First-principles data

Q: What does r²SCAN+U give for Pb2V5O12 [P2/c, #13]?
A: The Vzz at the Pb nucleus is -13.4 ×10²¹ V/m² and the lead electric field gradient (EFG) asymmetry parameter is 0.49.

Q: What does r²SCAN+U+rVV10 give for Mn(SO4)(OH)·2H2O [P21/c]?
A: The Vzz at the S nucleus is 3.04 ×10²¹ V/m², the sulfur electric field gradient (EFG) asymmetry parameter is 0.39, the size of the S NMR quadrupolar coupling CQ is 5.10 MHz and the highest nuclear quadrupole resonance frequency of sulfur is 2.62 MHz.

Task: estimate the r2SCAN meta-GGA result for In6ReO12 [R-3, #148].
Answer: Vzz at the In nucleus -15.4 ×10²¹ V/m², indium electric field gradient (EFG) asymmetry parameter 0.55, size of the In NMR quadrupolar coupling CQ 288 MHz, highest nuclear quadrupole resonance frequency of indium 46.8 MHz, Vzz at the Re nucleus -23.5 ×10²¹ V/m² and rhenium electric field gradient (EFG) asymmetry parameter 0.00

Task: estimate the r2SCAN meta-GGA result for TiCr5 [Cmmm].
Answer: Vzz at the Ti nucleus -1.37 ×10²¹ V/m², titanium electric field gradient (EFG) asymmetry parameter 0.09, size of the Ti NMR quadrupolar coupling CQ 8.16 MHz and highest nuclear quadrupole resonance frequency of titanium 1.75 MHz